{"compound": "tetragonal Ti2Co2In", "space_group": "P4/mbm", "system": "(101)-oriented surface, d_slab = 10.7 Å", "method": "HISS", "N(E) within ~0.2 eV of E_F [states/eV per atom]": 0.444}
{"compound": "MgPd3Cu2", "system": "(10-10) surface slab, roughly 7 Å in thickness, corresponding to a {211} face of the cubic parent", "method": "DFT-HSE06", "N(E) within ~0.2 eV of E_F [states/eV per atom]": 0.192}
{"compound": "tetragonal Nb4Ir5Zn", "space_group": "P4/mmm", "system": "(101)-oriented surface, d_slab = 8.5 Å", "method": "r²SCAN+SOC", "N(E) within ~0.2 eV of E_F [states/eV per atom]": 0.874}
{"compound": "monoclinic Hf2Sn3Se10", "space_group": "C2/m", "system": "atomically thin sheet, 2L", "method": "optB88-vdW", "N(E) within ~0.2 eV of E_F [states/eV per atom]": 0.298}
{"compound": "monoclinic BaPt2GeBi", "space_group": "P2_1/m", "system": "(010)-oriented surface, d_slab = 9.3 Å", "method": "DFT-r2SCAN", "N(E) within ~0.2 eV of E_F [states/eV per atom]": 0.471}
{"compound": "tetragonal BaCaZn", "space_group": "I4mm", "method": "DFT (LDA)", "N(E) within ~0.2 eV of E_F [states/eV per atom]": 0.811, "average Fermi velocity [10⁵ m/s]": 4.355, "Voigt–Reuss–Hill shear modulus [GPa]": 15.65, "Hill-averaged Young's modulus [GPa]": 39.53, "C11 [GPa]": 47.83, "C12 [GPa]": 18.05}
{"compound": "MnTe2", "space_group": "P-3m1", "system": "sheet, 1 layer", "method": "LDA (VWN)", "N(E) within ~0.2 eV of E_F [states/eV per atom]": 0.656, "electron spin polarization in an energy window around E_F [%]": -31.16, "largest atomic spin magnetic moment [Bohr magnetons]": 2.924}
{"compound": "tetragonal CaZnGa3", "space_group": "I-4m2", "system": "(100)-oriented surface, d_slab = 8.3 Å", "method": "DFT-PBEsol", "N(E) within ~0.2 eV of E_F [states/eV per atom]": 0.400}
{"compound": "trigonal AsTe2", "space_group": "P-3m1", "system": "(10-11)-oriented surface, d_slab = 15.0 Å", "method": "HLE17", "remark": "doubtful", "N(E) within ~0.2 eV of E_F [states/eV per atom]": 0.463}
{"compound": "hexagonal Nb2Ni3Si", "space_group": "P6_3/mmc", "system": "(10-10)-oriented surface, d_slab = 8.3 Å", "method": "DFT (LDA)", "N(E) within ~0.2 eV of E_F [states/eV per atom]": 1.306}
{"compound": "monoclinic Au3Sn2Sb2", "space_group": "C2/m", "method": "vdW-DF3-opt1", "N(E) within ~0.2 eV of E_F [states/eV per atom]": 0.416}
{"compound": "Pd5Zn4Al", "space_group": "P4/mmm", "system": "(101) surface, 9.0 Å film", "method": "HISS", "N(E) within ~0.2 eV of E_F [states/eV per atom]": 0.305}